| crystal | system | method | Bi(center)–F(ligand) distance [angstrom] | smallest F–Bi–F bond angle [°] | widest F–Bi–F angle [°] |
|---|---|---|---|---|---|
| gaseous BiF4 | name: bismuth tetrafluoride | ωB97X-D3(BJ) | 2.017 | 108 | 111 |
| gaseous BiF4⁺ | singlet, cation of: bismuth tetrafluoride | ωB97X-D3(BJ) | 1.914 | 109 | 110 |